DFT results

crystal & space group & case & functional & result \\
\hline
manganese disulfide & P$\bar{1}$ & - & PBE+D3(BJ) & min. optical phonon freq. at Γ (imag. as negative) 174.1 cm⁻¹ \\
LiRuIn2 & Fm-3m & Ge substituting for In, 1 in 16 & GGA-PBE & density of states within about 0.4 eV of the Fermi energy 0.492 states/eV per atom \\